Simulation summary

Formula; System; Functional; Remark; net growth per cycle of ruthenium at a deposition temperature of 100 °C [atoms/nm²]
thermal ALD of Ru on Ru(0001) from Ru(MeCp)2, then O2, then CH3OH; doses: 10 Pa for 2 s then 100 Pa for 10 s then 100 Pa for 10 s, with 5 s purges; a mean-field microkinetic model on optB88-vdW//rev-vdW-DF2 (worse than guessing on published processes); "this model missed its lab check; the model has no sink for the precursor's carbon, so any that stays limits growth; no growth of Ru, with solid RuO2 favoured; that may be false, as this functional puts deposition too far uphill"; 0.00